Ge dangling bond (backed by two O and one Ge) with B in place of the Ge near the interface of GeO2 on Ge(001) (model 2), 1.2 Å into the amorphous GeO2 from interface 1 | HISS (remark: one site in one model; not checked against measurements) | passivation reaction energy (negative if exothermic) exchanging atoms with α-rhombohedral B and Ge (Fermi level at mid-gap of Ge): -2.25 eV